gas-phase reaction SnF4(OH2) → SnF4 + H2O; r2SCAN-D4//PBE0-D3(BJ) (remark: not checked against measurements); bond dissociation energy at 298 K (as an enthalpy) 75.6 kJ mol⁻¹
bare W(110), reaction Si2Cl6 → Si(SiCl3)Cl2* + Cl* at a full inhibitor layer of butanethiol (bound by BuSH → C4H9* + S* + ½ H2; 2.7 per nm²), 1.48 nm² cell, gas at 10 Pa; transition-state theory on r2SCAN+rVV10 (remark: not checked against measurements; from a constrained structure, not a true saddle; the product can fall back, so it assumes a further step that takes 1 s; the true top may be higher; with estimated vibrations); log₁₀ of the net reaction rate per surface site (s⁻¹) at 250 °C, side reactions ignored -14.4; log₁₀ of the net reaction rate per surface site (s⁻¹) at 400 °C, side reactions ignored -14.4; log₁₀ of the net reaction rate per surface site (s⁻¹) at 550 °C, side reactions ignored -14.4
As substituting for Si at the Σ19 (331)[1-10] symmetric tilt grain boundary in diamond-cubic Si, charge +1, one solute atom per 0.97 nm²; HSE06 (remark: not checked against measurements; no finite-size charge correction); E_seg,min (from a bulk Si substitutional site, negative if bound) -0.15 eV
an N dangling bond (backed by three Ga) with added F near the interface of Al2O3 on GaN(0001), 1.3 Å into the GaN from interface 2, the N face, (000-1), of GaN against Al2O3; r2SCAN (remark: one site in one model; the site was built around H, so may be tight; a lower structure may be missing; not checked against measurements); detachment energy of fluorine as a free atom, with the charge state staying at 0 2.53 eV; energy cost of removing the bound F as a free atom with the Fermi energy at the valence band edge Ev of GaN 2.53 eV
Ru in place of one Ni atom 3.8 Å below the Si-terminated NiSi2(111) surface; BEEF-vdW on rescaled rev-vdW-DF2 geometries (remark: the same calculation in rev-vdW-DF2 missed its lab check on pure metals); E_sub (Ru from Ru(s), Ni to FM Ni(s)) -0.36 eV
an isolated pair of neutral F and Bi atoms, lowest electronic state found, spin-unrestricted; scalar-relativistic MP2 (remark: unlike r2SCAN's); net number of unpaired electrons at 0.35 Å 2
GaAs (gallium(III) arsenide), La(Ga), neutral, La relaxed off-center, defect concentration 1 × 10²⁰ cm⁻³, 300 K, RTA; HSE06 (partly with r2SCAN force constants) + T-matrix and Boltzmann transport (remark: the same calculation in r2SCAN missed its lab check; from a small supercell, whose images affect the defect strongly; rough, as an atom is too loosely held to be harmonic); phonon frequency at 50% cumulative lattice thermal conductivity 2.1 THz; phonon mean free path ℓ at which the normalised accumulated κ is 50% 68 nm
TiN(001)/amorphous SiO2/TiN(001) with an excess of 1.7 O atoms nm⁻², Si atom (bonded to 4 O at 1.61 to 1.65 Å; 3.6 Å into the amorphous SiO2 from the electrode's outer plane) in a stack; r2SCAN ΔSCF (remark: atoms' shifts narrowly missed their lab check; one small model of the interface; the oxide's binding energies are probably too high); Si 2p core-level binding energy referenced to EF and calibrated against one experimental peak 103.24 eV
a bilayer of WSSe (S-W-Se from the bottom) on MoSSe (S-Mo-Se from the bottom) midway between AbA BaB and AbA CbC stacking, sites lettered from the bottom, anions in capitals, strained to a common lattice; r2SCAN+rVV10 (remark: not checked against measurements); ΔE_tot w.r.t. AbA BaB stacking 21.07 meV per unit cell; perpendicular distance between facing atomic planes of neighbouring layers 3.327 angstrom; change in electrostatic potential from the bottom vacuum to the top vacuum 1411.7 mV
amorphous SiO2 with 4.1 OH/nm², reaction O-H* + Ru(EtCp)(NC4H4) → O-Ru(NC4H4)* + EtCpH (Ru(EtCp)(NC4H4) = (ethylcyclopentadienyl)(pyrrolyl)ruthenium), at a gas pressure of 10 Pa, in a 1.45 nm² simulation cell; transition-state theory on optB88-vdW//r2SCAN+rVV10 (remark: r2SCAN+rVV10 missed its lab check on sticking probabilities; a lower path may exist; an upper limit; one patch of a glass that a learned potential made; the adsorbed and transition states count from slightly different forms of the surface; the product can fall back, so it assumes a further step that takes 1 s; the reference surface relaxed to a lower form; the slab has a lower form; with estimated vibrations); log₁₀ of the net reaction rate per surface site (s⁻¹) at 150 °C, side reactions ignored -17.0; log₁₀ of the net reaction rate per surface site (s⁻¹) at 250 °C, side reactions ignored -12.9; log₁₀ of the net reaction rate per surface site (s⁻¹) at 350 °C, side reactions ignored -9.3; log₁₀ of the net reaction rate per surface site (s⁻¹) at 450 °C, side reactions ignored -7.7
reaction Ir(acac)(CO)2* + O* → Ir(CH3C(O)CC(CH3)O)(CO)2* + OH* on Ir(111), acac: acetylacetonate; RPBE//rev-vdW-DF2 (remark: this method puts whole depositions too far uphill); ΔE_rxn (species adsorbed separately) 0.51 eV
gaseous YBr2, name: yttrium dibromide; ωB97X-D3(BJ); charge on the Y atom from Hirshfeld population analysis (HPA) 0.55 e; net charge on each Br atom from Hirshfeld population analysis -0.28 e; Hirshfeld Nα − Nβ for the Y atom 0.95; Hirshfeld ρs per Br atom 0.03
Al(111) + 29.0 H/nm² (adsorbed on the bare surface), removal of one surface atom as Al(g), 0.83 nm² supercell; r2SCAN+rVV10 (remark: not checked against measurements; a rebuilt layer, which a real surface needn't reach; an upper bound); energy cost of removal at the easiest site found, with any ligands abstracted from the surface 3.72 eV
interstitial H in amorphous In-Ga-Zn oxide (In:Ga:Zn = 3:2:1), 174-atom sample no. 6; HSE06 (remark: a learned potential made the glass; not checked against measurements; the RPA puts such levels lower in energy); (+1/-1) CTL below the CBM (minimum-energy site for each charge, hydridic H only at -1) -0.99 eV; Ec − E(+1/-1), lowest-energy site for each charge state -0.67 eV
GaMe3 adsorbed on β-Si3N4(0001) with 6.0 OH and 6.0 NH per nm², 0.67 intact molecules per nm²; r2SCAN+rVV10 (remark: the surface is metastable, as it has a lower form); net Bader charge of the adsorbate -0.01 e; change in vacuum level on adsorption -0.10 eV
TiN(111):F (one F in each N site of the next layer to grow), reaction F* + aniline → NHPh* + HF, surface cell area 0.93 nm²; r2SCAN+rVV10; ZPE correction to the transition-state energy, relative to the separated reactants -0.02 eV